Computed values

formula  space group  method  remark  result
hexagonal ruthenium iridium boride Ru2Ir3B3  P-6m2, hexagonal  DFT-r2SCAN  -  maximum local magnetic moment 0.58 μB; volume magnetization μ0M 0.12 T; absolute DOS spin polarization at EF 7 %
Fe4Ge2B  I4/mcm  DFT-r2SCAN  -  maximum local magnetic moment 2.46 μB; volume magnetization μ0M 1.32 T; absolute DOS spin polarization at EF 40 %; FM stabilisation energy against the most favourable competing order 23 meV per magnetic atom
cubic Ta-W-Co compound Ta3WCo12  Im-3m, cubic  DFT-r2SCAN  -  maximum local magnetic moment 0.74 μB; volume magnetization μ0M 0.39 T; absolute DOS spin polarization at EF 88 %; FM stabilisation energy against the most favourable competing order 27 meV per magnetic atom
Ni2PdPt2  R-3m  DFT-r2SCAN  -  maximum local magnetic moment 1.11 μB; volume magnetization μ0M 0.00 T; absolute DOS spin polarization at EF 0.00 %; FM stabilisation energy against the most favourable competing order -19.9 meV per magnetic atom
cubic Co-Rh-Ga compound Co3Rh12Ga  Im-3m, cubic  DFT-r2SCAN  -  maximum local magnetic moment 2.25 μB; volume magnetization μ0M 0.60 T; absolute DOS spin polarization at EF 36 %; FM stabilisation energy against the most favourable competing order 91 meV per magnetic atom
triclinic Mn-Co-Al compound MnCo10Al9  P1, triclinic  DFT-r2SCAN  -  maximum local magnetic moment 3.08 μB; volume magnetization μ0M 0.00 T; absolute DOS spin polarization at EF 0.00 %; FM stabilisation energy against the most favourable competing order -5 meV per magnetic atom
tetragonal magnesium nickel fluoride Mg2NiF6  P4_2/mnm, tetragonal  DFT-r2SCAN  -  maximum local magnetic moment 1.73 μB; volume magnetization μ0M 0.00 T; FM stabilisation energy against the most favourable competing order -1 meV per magnetic atom
triclinic zirconium vanadium oxide Zr11VO24  P1, triclinic  r2SCAN+U  the magnetic order is undecided  maximum local magnetic moment 0.76 μB; volume magnetization μ0M 0.03 T; FM stabilisation energy against the most favourable competing order 0.0 meV per magnetic atom
Cs6Cu3FeTa2Se4S8  Fddd  DFT-r2SCAN  -  maximum local magnetic moment 2.90 μB; volume magnetization μ0M 0.05 T; absolute DOS spin polarization at EF 100 %; FM stabilisation energy against the most favourable competing order 11 meV per magnetic atom
rhombohedral MnSi15N32  R-3, rhombohedral  DFT-r2SCAN  the magnetic order is undecided  maximum local magnetic moment 2.59 μB; volume magnetization μ0M 0.10 T; FM stabilisation energy against the most favourable competing order -0.4 meV per magnetic atom
PtAl7F24  C2/m  DFT-r2SCAN  the magnetic order is undecided  maximum local magnetic moment 0.56 μB; volume magnetization μ0M 0.03 T; FM stabilisation energy against the most favourable competing order 0.0 meV per magnetic atom
monoclinic yttrium silicide Y5Si4  P2_1/c, monoclinic  DFT-r2SCAN  -  maximum local magnetic moment 0.08 μB; volume magnetization μ0M 0.02 T; absolute DOS spin polarization at EF 23 %
Er8WMo7O24  P-1  r2SCAN+U  4f moments left out  maximum local magnetic moment 1.68 μB; volume magnetization μ0M 0.00 T; FM stabilisation energy against the most favourable competing order -54 meV per magnetic atom
hexagonal Zr-Fe-Al compound Zr3Fe4Al12  P6_3/mmc, hexagonal  DFT-r2SCAN  the magnetic order is undecided  maximum local magnetic moment 1.62 μB; volume magnetization μ0M 0.02 T; absolute DOS spin polarization at EF 15 %
cubic thallium copper cadmium fluoride Tl4Cu3CdF12  Im-3, cubic  DFT-r2SCAN  -  maximum local magnetic moment 0.76 μB; volume magnetization μ0M 0.12 T; FM stabilisation energy against the most favourable competing order 3 meV per magnetic atom
cubic cerium palladium sulfide CePd3S4  Pm-3n, cubic  DFT-r2SCAN  the magnetic order is undecided  maximum local magnetic moment 0.86 μB; volume magnetization μ0M 0.00 T; absolute DOS spin polarization at EF 0.00 %; FM stabilisation energy against the most favourable competing order -1 meV per magnetic atom